| crystal | space group | functional | remark | net magnetic moment μ [μB/atom] |
|---|---|---|---|---|
| orthorhombic BaYAgS3 | Cmcm, orthorhombic | DFT-r2SCAN | - | 0.0 |
| monoclinic Ba2UO2Cl2F4 | C2/m, monoclinic | DFT-r2SCAN | - | 0.0 |
| tetragonal Hf3Ir5B2 | P4/mbm, tetragonal | DFT-r2SCAN | - | 0.0 |
| tetragonal ThCoSi | I41md, tetragonal | DFT-PBEsol | - | 0.0 |
| cubic Tl3CuI4 | I-43m, cubic | r2SCAN+rVV10 | - | 0.0 |
| Li2PdH4 | P42/mnm | DFT-r2SCAN | - | 0.0 |
| MgOsSi | P4/nmm | DFT-r2SCAN | - | 0.0 |
| rhombohedral bismuth(III) iodide | - | HSE06+D3 | - | 0.0 |
| orthorhombic CuGaSeS | Pmm2, orthorhombic | DFT-HSE06 | - | 0.0 |
| Lu7Ru2Te2 | Imm2 | r2SCAN+rVV10 | the magnetic order is undecided | 0.1 |
| monoclinic NaSc(SO4)2 | C2/m, monoclinic | r2SCAN+rVV10 | - | 0.0 |
| Ca(IO3)2 | P21 | BEEF-vdW | - | 0.0 |
| cubic LiHf2Re | Fm-3m, cubic | DFT-r2SCAN | - | 0.0 |
| filled skutterudite BaFe4Sb12 | - | DFT-r2SCAN | - | 0.0 |
| GaO | Imm2 | r2SCAN+rVV10 | - | 0.0 |
| AcTh2 | I4/mmm | DFT-PBEsol | - | 0.0 |
| tetragonal ScGa3Al2 | P4mm, tetragonal | DFT-r2SCAN | - | 0.0 |
| tetragonal zinc carbodiimide (ZnCN2) | I-4m2, tetragonal | DFT-HSE06 | - | 0.0 |
| monoclinic RbTl2BS3 | P21, monoclinic | r2SCAN+rVV10 | - | 0.0 |
| orthorhombic zinc hydroxide fluoride (Zn(OH)F) | Pnma, orthorhombic | r2SCAN+rVV10 | - | 0.0 |
| monoclinic Nb3Se5Br7 | P21/m, monoclinic | r2SCAN+rVV10 | - | 0.0 |
| tetragonal RhTaO4 | P-421m, tetragonal | r2SCAN+rVV10 | - | 0.0 |
| α-Pb3V2O8 | C2 | r2SCAN+rVV10 | - | 0.0 |
| monoclinic NaTlO | P21/m, monoclinic | r2SCAN+rVV10 | - | 0.0 |
| LiSbTe2 | R-3m | r2SCAN+rVV10 | - | 0.0 |
| orthorhombic HfWB2 | Amm2, orthorhombic | DFT-r2SCAN | - | 0.0 |
| orthorhombic Er2MgCdGa6 | Imm2, orthorhombic | DFT-r2SCAN | 4f moments left out | 0.0 |
| CuTaBr3Cl3 | R3 | r2SCAN+D4 | - | 0.0 |
| trigonal Na2TiWO6 | P31c, trigonal | DFT-HSE06 | - | 0.0 |
| trigonal Ra2PdZrO6 | P-3m1, trigonal | DFT-r2SCAN | - | 0.0 |
| orthorhombic Ba2O | Ibam, orthorhombic | DFT-HSE06 | - | 0.0 |
| trigonal SnB2O3F2 | P31m, trigonal | r2SCAN+rVV10 | - | 0.0 |